Simulation summary

Compound, Space group, Case, Functional, Result
PdSrAs, "P6̄m2, No. 187", on the lattice of BaPdAs, r2SCAN, mean nearest-neighbour (NN) spacing 2.834 Å; Sr-site bond length averaged over the 12 nearest neighbours 3.472 Å
lanthanum yttrium oxide (LaYO₃), "Imma, No. 74", "+2% biaxial strain in the (100) plane, other dimensions held", HSE06, mean nearest-neighbour (NN) spacing 2.289 Å; min. La–1NN distance 2.353 Å; longest center-to-vertex distance in the La coordination polyhedron 2.480 Å
HfCuIr2Co2Al2, P-4m2, "+3% biaxial strain in the (001) plane, other dimensions held", r2SCAN, mean nearest-neighbour (NN) spacing 2.618 Å; min. Ir–1NN distance 2.610 Å; longest center-to-vertex distance in the Ir coordination polyhedron 3.140 Å
Bi₂Ru₆Ti₄SbAs, "Cm, No. 8", "-3% biaxial strain in the (001) plane, other dimensions held", r2SCAN, mean nearest-neighbour (NN) spacing 2.515 Å; min. Sb–1NN distance 2.528 Å; longest center-to-vertex distance in the Sb coordination polyhedron 3.079 Å
LiNbO3-type zinc metatitanate, "R3c, No. 161", +0.75% shear strain between [0001] and [1-100], HSE06, mean nearest-neighbour (NN) spacing 1.886 Å; min. Ti–1NN distance 1.850 Å; longest center-to-vertex distance in the Ti coordination polyhedron 1.854 Å
Ba₅Se₄Te, "I4/m, No. 87", on the lattice of Sr5Se4Te, r2SCAN, mean nearest-neighbour (NN) spacing 3.135 Å; Ba-site bond length averaged over the 6 nearest neighbours 3.187 Å
Zn₄Cd₄Se₇Te, "Pmm2, No. 25", +3% shear strain between [001] and [100], HSE06, mean nearest-neighbour (NN) spacing 2.533 Å; min. Te–1NN distance 2.604 Å; longest center-to-vertex distance in the Te coordination polyhedron 2.781 Å
In₄AuAg₂, "C2/m, No. 12", on the lattice of Pd2AuIn4, PBEsol, mean nearest-neighbour (NN) spacing 2.736 Å; Ag-site bond length averaged over the 8 nearest neighbours 2.776 Å
Ni₃V, "R3̄m, No. 166", on the lattice of NbNi3, PBEsol, mean nearest-neighbour (NN) spacing 2.537 Å; V-site bond length averaged over the 12 nearest neighbours 2.566 Å
Ni₂CoFe₅, "I4/mmm, No. 139", "+2% biaxial strain in the (001) plane, other dimensions held", PBEsol, mean nearest-neighbour (NN) spacing 2.481 Å; min. Ni–1NN distance 2.481 Å; longest center-to-vertex distance in the Ni coordination polyhedron 2.504 Å
Pd₅Ru, "C2/m, No. 12", "+1.6% uniaxial strain along [100], other dimensions held", r2SCAN, mean nearest-neighbour (NN) spacing 2.722 Å; min. Pd–1NN distance 2.682 Å; longest center-to-vertex distance in the Pd coordination polyhedron 2.816 Å
CuPt₅, "P6̄2m, No. 189", +3.6% shear strain between [0001] and [1-100], r2SCAN, mean nearest-neighbour (NN) spacing 2.732 Å; min. Pt–1NN distance 2.731 Å; longest center-to-vertex distance in the Pt coordination polyhedron 2.837 Å
Ag₅SbSe₄, "C2/m, No. 12", on the lattice of Ag5SbTe4, r2SCAN, mean nearest-neighbour (NN) spacing 2.677 Å; Se-site bond length averaged over the 6 nearest neighbours 2.951 Å
In₄CuSb₄S, "R3m, No. 160", on the lattice of CdIn4Sb4S, r2SCAN, mean nearest-neighbour (NN) spacing 2.719 Å; Cu-site bond length averaged over the 4 nearest neighbours 2.655 Å
ScYCTe, "P6₃mc, No. 186", on the lattice of YScCSe, r2SCAN, mean nearest-neighbour (NN) spacing 2.512 Å; Te-site bond length averaged over the 6 nearest neighbours 2.904 Å
LiAgIn2Se4, I-4, "+2% biaxial strain in the (100) plane, other dimensions held", HSE06, mean nearest-neighbour (NN) spacing 2.631 Å; min. In–1NN distance 2.618 Å; longest center-to-vertex distance in the In coordination polyhedron 2.622 Å
FePd4Pt4, C2/m, on the lattice of FePd4Ni4, PBEsol, mean nearest-neighbour (NN) spacing 2.548 Å; Pt-site bond length averaged over the 12 nearest neighbours 2.617 Å
full-Heusler SnMnCu₂, -, spins tetrahedral, PBEsol, mean nearest-neighbour (NN) spacing 2.653 Å
SnGeSe₂, "C2/m, No. 12", "+2% uniaxial strain along [0001], other dimensions held", r2SCAN, mean nearest-neighbour (NN) spacing 2.894 Å; min. Sn–1NN distance 2.999 Å; longest center-to-vertex distance in the Sn coordination polyhedron 3.001 Å
Sc5In4Ge, P4/mmm, "+3% biaxial strain in the (110) plane, other dimensions held", r2SCAN, mean nearest-neighbour (NN) spacing 3.100 Å; min. Ge–1NN distance 2.917 Å; longest center-to-vertex distance in the Ge coordination polyhedron 3.258 Å
zirconium trisulfide (ZrS₃), "P2₁/m, No. 11", +4.5% shear strain between [001] and [010], HSE06+D3, mean nearest-neighbour (NN) spacing 2.319 Å; min. Zr–1NN distance 2.591 Å; longest center-to-vertex distance in the Zr coordination polyhedron 2.714 Å
TaW4MoN6, P-6m2, "+3% biaxial strain in the (11-20) plane, other dimensions held", r2SCAN, mean nearest-neighbour (NN) spacing 2.185 Å; min. Ta–1NN distance 2.259 Å; longest center-to-vertex distance in the Ta coordination polyhedron 2.281 Å
CdB2O4, I4/m, on the lattice of MgB2O4, HSE06, mean nearest-neighbour (NN) spacing 1.583 Å; Cd-site bond length averaged over the 4 nearest neighbours 2.224 Å
MoRb₂OCl₅, "I4mm, No. 107", on the lattice of K2MoOCl5, HSE06, mean nearest-neighbour (NN) spacing 2.484 Å; Rb-site bond length averaged over the 12 nearest neighbours 3.509 Å
IrHfSi, "P6̄2m, No. 189", on the lattice of TiIrSi, r2SCAN, mean nearest-neighbour (NN) spacing 2.498 Å; Hf-site bond length averaged over the 15 nearest neighbours 2.930 Å
Pu₄SeS₃, "Pm3̄m, No. 221", "+2.4% biaxial strain in the (001) plane, other dimensions held", PBEsol, mean nearest-neighbour (NN) spacing 2.789 Å; min. Pu–1NN distance 2.789 Å; longest center-to-vertex distance in the Pu coordination polyhedron 2.856 Å
Al₂ZrN, "Cmmm, No. 65", on the lattice of ZrTi2N, PBEsol, mean nearest-neighbour (NN) spacing 2.134 Å; Al-site bond length averaged over the 2 nearest neighbours 2.077 Å
VB4, Immm, on the lattice of MnB4, PBEsol, mean nearest-neighbour (NN) spacing 1.778 Å; V-site bond length averaged over the 12 nearest neighbours 2.135 Å
Co₂S, "Cmcm, No. 63", +3% shear strain between [001] and [100], r2SCAN+D3(BJ), mean nearest-neighbour (NN) spacing 2.148 Å; min. S–1NN distance 2.141 Å; longest center-to-vertex distance in the S coordination polyhedron 2.161 Å
Zr3O, P6322, "+1% biaxial strain in the (0001) plane, other dimensions held", r2SCAN, mean nearest-neighbour (NN) spacing 2.287 Å; min. O–1NN distance 2.287 Å; longest center-to-vertex distance in the O coordination polyhedron 2.287 Å
C20H28Se4, P-1, on the lattice of C20H28S4, HSE06+D3, mean nearest-neighbour (NN) spacing 1.197 Å; Se-site bond length averaged over the 2 nearest neighbours 1.883 Å
fcc iridium, "Fm3̄m, No. 225", +4.5% shear strain between [110] and [001], r2SCAN, mean nearest-neighbour (NN) spacing 2.681 Å; min. Ir–1NN distance 2.681 Å; longest center-to-vertex distance in the Ir coordination polyhedron 2.767 Å